delta′-NbN (space group P63/mmc), Ti substituting for Nb, 1 in 18; r2SCAN; substitution energy E_sub: -1.04 eV
TiVWMn (space group F-43m), point defect Cr_Mn, sublattice concentration 1/8; r2SCAN; substitution energy E_sub: 0.28 eV
ferroelectric lithium tantalate (space group R3c), point defect Rh_Li, sublattice concentration 1/8; SevenNet-l3i5+D3(BJ) (machine-learned potential); substitution energy E_sub: 5.31 eV
fcc Ir (space group Fm-3m), Cr substituting for Ir, 1 in 27; OFR2 (remark: doubtful: it includes the strain energy of another functional's geometry); substitution energy E_sub: -0.99 eV
barium triselenide (space group P21212), point defect P_Se (site 2 of 3), sublattice concentration 1/24; PET-MAD-S 1.6+D3(BJ) (machine-learned potential); substitution energy E_sub: 1.50 eV
AuTlSb (space group Pna21), point defect Pb_Tl (site 2 of 2), sublattice concentration 1/8; vdW-DF2; substitution energy E_sub: 0.32 eV
TiMoSi (space group Pnma), point defect Pt_Mo, sublattice concentration 1/8; HSE06; substitution energy E_sub: -0.20 eV
Zr2Ta2WC5 (space group C2/m), point defect Ti_Zr, sublattice concentration 1/6; TM (remark: doubtful: it includes the strain energy of another functional's geometry); substitution energy E_sub: 0.27 eV